Calculated properties

| compound | space group | theory | mean distance d_avg of the 6 nearest atoms from the Li site [Å] |
|---|---|---|---|
| Li₂CdPbO₄ | P2/m | r2SCAN | 2.269 |
| Li6H2ClF3 | Cm | HSE06 | 2.175 |
| LiCuSnTe₃ | P2₁/m | PBEsol | 2.992 |
| Li2NiPbO4 | P2/m | r2SCAN | 2.213 |
| Li2YAsO4 | P2/m | r2SCAN | 2.269 |